{"formula": "HCHO on the bare ruthenium (0001) surface", "case": "coverage 0.99 per nm², intact", "xc": "rev-vdW-DF2", "shortest bond from adsorbate C to surface Ru [Å]": 2.13}
{"formula": "CH3NC adsorbed on Ru/Si-terminated CsCl-type RuSi(110)", "xc": "rev-vdW-DF2", "shortest bond from adsorbate C to surface Ru [Å]": 1.94, "longest C-N bond length within the adsorbate [Å]": 1.41, "C-H bond length within the adsorbate [Å]": 1.10}
{"formula": "CpH adsorbed on bare RuAl(110)", "case": "coverage 1.00 per nm², intact", "xc": "r2SCAN+rVV10", "shortest bond from adsorbate C to surface Ru [Å]": 2.19, "largest change in C-C bond length on adsorption [Å]": 0.087}
{"formula": "SiMe3(OMe) adsorbed on bare RuO2(110)", "case": "coverage 0.85 per nm², intact", "xc": "r2SCAN+rVV10", "remark": "the slab's magnetism is unchecked; the slab's magnetism is probably much exaggerated; at best metastable, as a reacted form is lower in r2SCAN+rVV10", "shortest bond from adsorbate C to surface Ru [Å]": 2.59, "shortest bond from adsorbate O to surface Ru [Å]": 2.18, "largest change in Si-O bond length on adsorption [Å]": 0.061, "largest change in C-O bond length on adsorption [Å]": 0.034, "largest change in Si-C bond length on adsorption [Å]": -0.013}